Task: estimate the transition-state theory on rev-vdW-DF2//r²SCAN+rVV10 (no better than guessing on published processes) result for the initial uptake of RuO4 after the inhibitor benzotriazole (100 Pa; a layer with a one-molecule gap in each cell wherever it stays) on bare TiN(100) surface versus an amorphous SiO2 surface with 4.1 OH per nm² (precursor at 10 Pa) (remark: this method missed its lab check on sticking probabilities; first steps on ideal surfaces, not a film's selectivity; one patch of a glass that a learned potential made; the limits are for a further step that takes 1 s or no time; the slab has a lower form; this approach missed its lab check on selectivity; uptake on SiO2 is rough; uptake on TiN(100) is rough).
Answer: lower limit of log10(uptake rate on TiN(100) / uptake rate on SiO2) at 150 °C -1.3, lower limit of log10(uptake rate on TiN(100) / uptake rate on SiO2) at 250 °C -1.1, lower limit of log10(uptake rate on TiN(100) / uptake rate on SiO2) at 350 °C -1.3, upper bound on log10(r_TiN(100)/r_SiO2) at 150 °C 0.8, upper bound on log10(r_TiN(100)/r_SiO2) at 250 °C 3.0 and upper bound on log10(r_TiN(100)/r_SiO2) at 350 °C 4.2